1. Ba6Sb3IBr2 in C2/m: r2SCAN+rVV10 shortest Ba–Sb distance 3.39 angstrom, shortest Ba–Br distance 3.56 angstrom, shortest Ba–I distance 3.62 angstrom